Calculated properties

* monoclinic (P21/c) HfO2 with Mg on 6.25% of the cation sites and compensating vacancies on 3.12% of the O sites, clamped to the polar phase's (001) plane at 0% biaxial strain, in its own lowest orientation, one quasi-random Hf30Mg2O62 cell: r2SCAN+rVV10 average Born effective charge of Mg 2.24 e, average Born effective charge of Hf 5.06 e, average Born effective charge of O -2.52 e
* interstitial H in a stack of amorphous HfO₂ between TiN(001) electrodes with 5.2 extra O per nm², in the electrode, 3.2 Å from interface 1, 8.6×10¹³ cm⁻²: DFT-PBEsol (remark: one site in one model; not checked against measurements) ΔEf at the gate-electrode Fermi level, H₂ molecules as reference 2.06 eV
* the reaction C2H5* + O* → CH3CH* + OH* on W(110): harmonic transition-state theory on r2SCAN+rVV10//rev-vdW-DF2 (remark: the same calculation in rev-vdW-DF2 missed its lab check on barriers) lg(kf/s⁻¹) at 200 °C, site-normalised, unit coverages -1.0, lg(kf/s⁻¹) at 300 °C, site-normalised, unit coverages 1.4, lg(kf/s⁻¹) at 400 °C, site-normalised, unit coverages 3.2, log10 of the reverse reaction rate per site in s⁻¹ at unit coverages and 300 °C 8.4
* a-InGaZnO (In:Ga:Zn = 3:1:2), O atom (bonded to 2 In, 1 Ga and 1 Zn; 3.91 Å from the defect) at an O vacancy (charge +2; the missing O was bonded to 1 In and 3 Zn; nearest metals Zn at 2.2 Å, In at 2.3 Å, Zn at 2.5 Å, Zn at 2.5 Å and Zn at 3.4 Å): DFT-r2SCAN (remark: not checked against measurements; a learned potential made the glass; without the cell's charged background, about 0.2 eV higher per unit of positive charge; with the core hole its sign may differ) O 1s XPS binding energy shift (initial-state approximation) referenced to the mean of all O sites in the defect-free film 0.13 eV, initial-state O 1s core-level binding energy shift relative to the same atom in the defect-free structure 0.06 eV
* gas-phase dissociation GaH3(OMe2) → GaH3 + Me2O: CCSD(T)//ωB97X-D3(BJ) (remark: not checked against measurements) energy required to break the bond at T = 0 K 0.69 eV
* reaction Ru(C₆H₆)₂(g) + e⁻ → Ru(C₆H₆)(g) + C₆H₆⁺(g) + 2e⁻: ωB97M-V//ωB97X-D3(BJ) (remark: not checked against measurements) 0 K thermochemical threshold energy 10.94 eV
* the reaction Ru(dmbd)* → Ru(CH3C(CH)C(CH2)CH3)* + H* on Ru(10-11), dmbd: 2,3-dimethylbutadiene: r2SCAN+rVV10//rev-vdW-DF2 (remark: this method puts whole depositions too far uphill) ΔrE for separately adsorbed species -0.45 eV
* diamond cubic Si (Fd-3m), Cl on Si's site, charge +2, spin 1/2, about C2v symmetry, nucleus: Si with 4 Si at 2.35 to 2.36 Å, 5.68 Å from the atom with the most spin, mean of 2 alike: PBEsol on HSE06 geometries (remark: another electronic state than HSE06's; the isotropic part lacks core polarization) Si-29 contact hyperfine constant -1.83 MHz, ²⁹Si dipolar hyperfine coupling T (A∥ = a_iso + 2T) 0.33 MHz